DFT results

CaTi2O4 [Cmcm], Pt substituting for Ca, 1 in 6 by GFN1-xTB (tight binding) => DOS within ~0.4 eV of EF 0.846 states/eV per atom
CaLaN4 [C2, no. 5] by r²SCAN+SOC => DOS within ~0.4 eV of EF 0.454 states/eV per atom
Ba2ZnSi2O7 [C2/c], Cl substituting for O (site 4 of 4), 1 in 14 by DFT (r2SCAN) => substitutional energy 4.92 eV
Li3NbO4 (lithium orthoniobate) [I-43m, no. 217], substitutional molybdenum on the niobium site, 1 out of 4 by hybrid DFT (HSE06) => theoretical largest gap near EF 3.174 eV, theoretical energy gap between occupied and unoccupied states 1.035 eV, net spin magnetization integrated over the cell 1 μ_B, highest spin moment of any atom 0.809 μ_B